Computed values

1. (110) Mn$_2$CoFe surface (F$\bar{4}$3m), film thickness 4.0 Å: DFT (PBE) surface energy 2.36 J/m2
2. (11$\bar{2}$0) ZnMg$_3$S$_4$ surface (R$\bar{3}$m), film thickness 5.5 Å: PBEsol+D3 (remark: doubtful: it includes the strain energy of another functional's geometry) surface energy 1.43 J/m2
3. (0001) α-quartz silicon(IV) oxide surface (P3$_2$21), film thickness 5.5 Å: SevenNet-l3i5 (machine-learned potential) surface energy 2.20 J/m2 [experiment: SiO2 (quartz, P3121): mean surface energy 0.78 J/m² (powder)]
4. (11$\bar{2}$0) ZnMgO$_2$ surface (R$\bar{3}$m), film thickness 4.5 Å: PW91 surface energy 2.12 J/m2
5. (100) MoCaS$_2$Cl surface (I$\bar{4}$m2), film thickness 5.7 Å: DFT-LDA surface energy 0.70 J/m2
6. (100) Ag$_3$Sb surface (Pmmn), film thickness 12.0 Å: PW91 (remark: doubtful: it includes the strain energy of another functional's geometry) surface energy 0.40 J/m2
7. (10$\bar{1}$1) rhombohedral trinickel disulphide surface, film thickness 8.1 Å: MACE-MPA-0 (machine-learned potential) surface energy 0.76 J/m2
8. (001) magnesium monoxide surface, film thickness 6.4 Å: vdW-DF surface energy 1.07 J/m2 [experiment: surface energy 1.2 J/m² (rock-salt, (001) face)]
9. (010) copper diselenide surface (Pnnm), film thickness 6.1 Å: DFT (PBE) (remark: doubtful: it includes the strain energy of another functional's geometry) surface energy 0.04 J/m2
10. half-Heusler LuPtBi (F-43m), (110) surface, 9.2 Å film: DFT-LDA surface energy 1.30 J/m2
11. (110) InScN$_2$ surface (P4/mmm), film thickness 4.6 Å: DFT-LDA (remark: doubtful: it includes the strain energy of another functional's geometry) surface energy 1.18 J/m2
12. ZnTe (F-43m), (110) surface, 8.7 Å film: DFT (PBE) surface energy 0.24 J/m2 [experiment: surface energy 0.56 J/m² ((110) face, fracture energy, fracture experiments)]
13. ZrMo2N3 (Cmc21), (010) surface, 7.5 Å film: DFT (r2SCAN) surface energy 1.89 J/m2
14. FeB-type TiSi (Pnma), (100) surface, 9.6 Å film: DFT (PBE) (remark: doubtful: it includes the strain energy of another functional's geometry) surface energy 2.42 J/m2
15. CdHgSSe (R3m), (11-20) surface, 4.2 Å film: DFT (PBEsol) surface energy 0.24 J/m2
16. D022 TiAl3 (I4/mmm), (100) surface, 3.8 Å film: SevenNet-l3i5 (machine-learned potential) surface energy 1.50 J/m2
17. (11$\bar{2}$0) Al$_2$NP surface (P3m1), film thickness 5.2 Å: revPBE (remark: doubtful: it includes the strain energy of another functional's geometry) surface energy 0.57 J/m2
18. (0001) alpha-quartz-type carbon dioxide surface, film thickness 7.7 Å: PET-MAD-S 1.6 (machine-learned potential) surface energy -0.87 J/m2
19. (10$\bar{1}$1) rosiaite-type strontium metaantimonate surface, film thickness 3.5 Å: MACE-MPA-0 (machine-learned potential) surface energy 0.86 J/m2
20. (11$\bar{2}$0) ZrHf surface (P$\bar{6}$m2), film thickness 9.7 Å: MACE-MPA-0 (machine-learned potential) surface energy 1.78 J/m2
21. Fe3Ni4 (C2/m), (001) surface, 17.4 Å film: EAM (force field) surface energy 1.93 J/m2
22. β-ZrSi (Cmcm), (010) surface, 9.9 Å film: DFT (PBEsol) surface energy 2.25 J/m2
23. (100) Pb$_2$SSe surface (P4/nmm), film thickness 4.3 Å: DFT (PBEsol) surface energy 0.25 J/m2
24. (11$\bar{2}$0) Sn$_2$SeTe surface (R$\bar{3}$m), film thickness 8.7 Å: DFT (PBEsol) surface energy 0.32 J/m2